First-principles data

| crystal | symmetry | system | method | remark | result |
|---|---|---|---|---|---|
| amorphous Al2O3 with an amorphous ZrO2 overlayer | - | O atom (bonded to 1 Al at 1.86 Å and 2 Zr at 2.09 to 2.14 Å; 2.3 Å from the defect's centre; 0.1 Å into the amorphous ZrO2 from the interface) at an O vacancy (charge +2; 1.8 Å into the amorphous ZrO2 from the interface) in a stack | PBEsol ΔSCF on HSE06 geometries | atoms' shifts narrowly missed their lab check; one small model of the interface; includes a wider rearrangement of the stack | core-level O 1s binding-energy shift (relative to the mean line inside the amorphous ZrO2 without the defect) 0.87 eV; initial-state part of the O 1s shift (relative to the mean line inside the amorphous ZrO2 without the defect) 0.56 eV; final-state (screening) part of the O 1s shift (relative to the mean line inside the amorphous ZrO2 without the defect) 0.31 eV |
| clean Ge(001)-(2×1) apart from the reaction site | - | reaction Si2H5* → SiH(SiH3)* + H* (decomposition of an adsorbed fragment; the group's H moves to a surface Ge atom that is bonded to its site, and its Si atom bonds to a surface Ge atom that is bonded to its site) at neighbouring atoms of two dimers in one row (Ge-Si2H5 and Ge-H), 2.56 nm² supercell | r²SCAN+rVV10 | this method missed its lab check on barriers; a state with two lone dangling bonds may have a lower, spin-polarized form | activation barrier (from the start of the path) 0.63 eV; reverse barrier 0.48 eV |
| α-cristobalite SiO2(101) surface with 4.9 single silanol groups per nm² | - | band of the O-H stretch of weakly hydrogen-bonded OH bonded to Si (the higher in wavenumber of 2 such; 2 modes per cell) at the reacting site before the step O-H* + HfCp(NMe2)3 → O-Hf(NMe2)3* + CpH, 1.6 nm² surface cell | r²SCAN+rVV10 | not checked against measurements | infrared intensity (per cell, field normal to the surface) 8.9 km/mol |
| C | Fd-3m | Mn on C's site, charge 0, spin 1/2, about D2d symmetry, nucleus: C with 4 C at 1.54 Å, 3.57 Å from the atom with the most spin, mean of 2 alike | HSE06 | - | isotropic ¹³C hyperfine coupling a 0.32 MHz; axial ¹³C hyperfine coupling b (A∥ = a + 2b) 0.53 MHz; net spin on the atom (in its Voronoi cell) 0.000 electrons |
| Si(100)-(2×1) passivated with one F per dimer atom (two per dimer) | - | etch step (*Ge)2(*SiF)SiF + F(g) → Si-F-Si, with the radical bridging the two atoms whose bond has parted (F• breaking the Si-Si dimer bond; Ge in place of two of the site's Si neighbours), 1.18 nm² supercell | rev-vdW-DF2//r²SCAN+rVV10 | not checked against measurements; its electronic state is in doubt | reaction energy (from the separated reactants to the product) -3.95 eV |
| W | Pm-3n | interstitial Cr (Cr_i) diffusion | PBEsol on r²SCAN geometries | the same calculation in r2SCAN missed its lab check | energy of the highest saddle above the substitutional guest 6.11 eV |
| reaction Mo((CH3)3CN)2(N(CH3)2)2* → Mo((CH3)3CN)(N(CH3)2)2* + (CH3)3CN* on Mo/Si-terminated tetragonal MoSi2(110) | - | - | harmonic transition-state theory on r²SCAN+rVV10//rev-vdW-DF2 | the same calculation in rev-vdW-DF2 missed its lab check on barriers | log10 of the forward rate constant in s⁻¹ (200 °C) 7.7; log10 of the forward rate constant in s⁻¹ (300 °C) 8.5; log10 of the forward rate constant in s⁻¹ (400 °C) 9.1; log10 of the backward rate constant in s⁻¹ (300 °C, per site at unit coverages) -10.9; log10 of the reaction probability per collision from the gas (300 °C) 0.0 |
| adsorbate-free Mo(110) | - | band of the symmetric stretch of H bonded to Mo and Si (mixed with the antisymmetric stretch of H bonded to Mo and Si; 2 modes per cell) at the reacting site before the step SiH3* → SiH2* + H* (earlier: SiH4 dissociates at its bond to H), 1.1 nm² surface cell | r²SCAN+rVV10 | - | share of the named motion in the band 67 % |
| the reaction 3/2 ZrSi2(s) + Si2Cl6(g) → 5 Si(s) + 3/2 ZrCl4(g) | - | - | r²SCAN+rVV10//rev-vdW-DF2 | this method missed its lab check, putting depositions too far uphill | electronic reaction energy -1.08 eV; reaction free energy with each gas at 1 bar (200 °C) -1.53 eV; reaction free energy with each gas at 1 bar (300 °C) -1.62 eV; reaction free energy with each gas at 1 bar (400 °C) -1.71 eV |
| ferroelectric o-phase (Pca21) Hf0.5Zr0.5O2 (001) layer between two grounded N-terminated TiN (111) contacts | - | 8 cation planes thick, ordered alloy, rock-salt TiN strained to fit the film, abrupt single-domain model, polarization counted from cubic fluorite, with 1/2 O added and 1/2 H added for each outermost cation at its top interface, polarized away from the top interface | TASK on r²SCAN+rVV10 geometries | not checked against measurements; an electrode reconstructed | out-of-plane electric field in the film (negative if it opposes the polarization) 6.6 MV/cm |
| SrO-terminated tetragonal SrTiO3(001), initially bare, with 0.8 O per nm² each replaced by 2 Br | - | reaction O(surface) + Br2(g) → 2 Br(surface) + 1/2 O2(g), 1.21 nm² supercell | HSE06//r²SCAN+rVV10 | not checked against measurements | mean reaction energy (from zero up to this coverage) -2.31 eV |
| W substituting for Al at the Σ9 (221)[1-10] symmetric tilt grain boundary in CsCl-type RuAl | - | solute coverage of one atom per 0.80 nm² | r2SCAN | not checked against measurements | segregation energy from a substitutional site in bulk RuAl (negative if bound) (most stable site) 0.39 eV |
| OSG network (SiCOH) of composition Si30C10O55H30 with a third as many CH3 groups as silicon atoms | - | reaction Si-O + HBr → Si-Br + H-O of one molecule with one Si-O bond, single reaction site picked for a low TS: breaking bond 1.62 Å, first shell of attacked Si 4 O, first shell of leaving O 2 Si, angle at leaving atom 122° | r²SCAN+rVV10 | the glass is a bond-switching model | calculated gap of the cell at Γ (before the molecule comes) 6.27 eV; calculated gap of the cell at Γ (with the molecule beside it, before it reacts) 5.77 eV |
| non-crystalline Ga-Zn oxide of metal composition Ga:Zn = 1:1 | - | O atom (bonded to 2 Ga and 1 Zn; 3.34 Å from the defect) at interstitial H (charge -1; as a hydroxyl; nearest metals Zn at 2.2 Å, Zn at 2.5 Å, Ga at 2.7 Å, Ga at 2.8 Å and Ga at 3.0 Å) | HSE06 on r²SCAN geometries | such values missed their lab check; a learned potential made the glass; metals trap two of the electrons; the sign means little, as η is near 1 | quadrupole coupling C_Q of ¹⁷O -4.11 MHz |
| Y-substituted polar orthorhombic Hf0.5Zr0.5O2 with Y on 12.5% of cation sites and 3.12% of the O sites vacant to compensate it | - | in-plane lattice fixed to the polar phase's (001) plane at +2% biaxial strain, most stable orientation of this phase, one Hf14Zr14Y4O62 special quasirandom structure | HSE06 on r²SCAN+rVV10 geometries | not checked against measurements | highest filled level relative to the polar Pca21 film's (aligned at the anions) -0.02 eV; lowest empty level relative to the polar Pca21 film's (aligned at the anions) 0.04 eV |
| AlAs | F-43m | recoiling As atom, PKA coordinated by 4 Al, 144-atom supercell, 0 K, recoil direction [1 0.08 0.09], 55° from the direction to a bonded neighbor, impact parameter 1.5 Å with the Al atom 4.5 Å ahead, single trajectory, PKA energy 14.3 eV | r²SCAN molecular dynamics | - | distance of the struck atom from its site (at 60.81 fs) 2.73 Å; distance of the struck atom from its site (at 92.33 fs) 3.37 Å; distance of the struck atom from its site (at 136.15 fs) 3.65 Å; distance of the struck atom from its site (at 204.33 fs) 3.78 Å; distance of the struck atom from its site (at 301.72 fs) 3.87 Å |
| OH-terminated anatase TiO2(001) (4.7 terminal OH nm⁻²) | - | surface Ti atom (bonded to 6 O; 1.5 Å below the adsorbate-free surface's top heavy atom; one of 2 alike) beside intact adsorbed HfBr4, coverage 0.78 × 10¹⁴ cm⁻² | r²SCAN ΔSCF on r²SCAN+rVV10 geometries | its lab check passed, but had no case like this; the real surface's full reconstruction is left out; its calibration, in a metal, may not carry over; less sure, as electrons probably drifted into a level that the hole pulls down; less sure for a transition metal in a compound | core-level Ti 2p3/2 binding energy (from the vacuum level of the adsorbate-free surface, calibrated to one measured line) 463.13 eV |
| bare Cu(111) | - | reaction WCl4* → WCl3* + Cl* (further dissociation; following WCl5 → WCl4* + Cl*; the grafted W is bonded to seven Cu of the surface), 0.88 nm² cell | rev-vdW-DF2//r²SCAN+rVV10 | not checked against measurements | reaction energy 0.20 eV |
| regular Si atom (as a self-trapping site) near the interface of SiO2 on Si(110) | - | 4.0 Å into the amorphous SiO2 from interface 2, at a site bonded to 4 O, Fermi level at the VBM of Si | HSE06 | one site in one model; not checked against measurements | formation energy from the neutral site as built (charge 0) 0.00 eV |
| gas-phase reaction HfI4 + cyclo[OSiH2OSiH2OSiH2OSiH2] → Hf(OSiH2OSiH2OSiH2OSiH2I)I3 | - | second reactant: a molecular model of a siloxane ring of four Si; surface modeled: silica | ωB97M-V//ωB97X-D3(BJ) | not checked against measurements; the new group bends back onto the metal, which a surface may not allow | reaction enthalpy at 298 K -34.0 kJ/mol; Gibbs energy of reaction at 100 °C and 1 bar 34.5 kJ/mol; Gibbs energy of reaction at 200 °C and 1 bar 52.8 kJ/mol; Gibbs energy of reaction at 300 °C and 1 bar 70.9 kJ/mol; Gibbs energy of reaction at 400 °C and 1 bar 88.7 kJ/mol |
| gaseous InMe(NMe2) | - | name: (dimethylamido)(methyl)indium | binary-encounter-Bethe (BEB) theory on G0W0 levels//ωB97X-D3(BJ) | not checked against measurements | total electron-impact ionization cross section at 8 eV 0.124 Å²; total electron-impact ionization cross section at 10 eV 0.874 Å²; total electron-impact ionization cross section at 12 eV 1.76 Å²; total electron-impact ionization cross section at 15 eV 3.53 Å²; total electron-impact ionization cross section at 20 eV 7.19 Å²; total electron-impact ionization cross section at 30 eV 12.3 Å² |
| second transition state in the aqueous cleavage of the Si-O bond of SiF-O at a corner of the cube Si8O12, whose other corners bear H (a cluster model of SiO2) by H3PO4 | - | 3 further explicit waters, etchant at 1 mol/L, associative path; at this point: Si-O breaks and 2 H transfers | B3LYP-D4/C-PCM | - | Si-O distance (bond to the leaving group) 1.947 Å; magnitude of the imaginary frequency 416 cm-1 |
| ZnO | - | substitutional B impurity at the O site, q = +3, B displaced from the lattice site on relaxation, similar to a vacancy–interstitial complex | r2SCAN | - | distance from B to O (the nearest O among the neighbors of B and of its starting site) 1.38 Å; stretching force constant between B and O (the nearest O among the neighbors of B and of its starting site) 24.1 eV/Å²; distance from B to O (the 2nd to 3rd nearest O among the neighbors of B and of its starting site) 1.41 Å; stretching force constant between B and O (the 2nd to 3rd nearest O among the neighbors of B and of its starting site) 18.4 eV/Å²; distance from B to Zn (the nearest Zn among the neighbors of B and of its starting site) 2.35 Å; stretching force constant between B and Zn (the nearest Zn among the neighbors of B and of its starting site) 5.2 eV/Å² |
| GaAs | - | defect pair of a substitutional O impurity at the As site and a substitutional B impurity at the Ga site, charge 0, spin 1/2, about C3v symmetry, nucleus: As with 4 Ga at 2.45 to 2.46 Å, 5.85 Å from the atom with the most spin, mean of 3 alike | PBEsol on HSE06 geometries | this charge is never the stable one; the isotropic part lacks core polarization; in a test radical the isotropic part was over 25% off the all-electron value | isotropic ⁷⁵As hyperfine coupling a 81.8 MHz; axial ⁷⁵As hyperfine coupling b (A∥ = a + 2b) 5.91 MHz |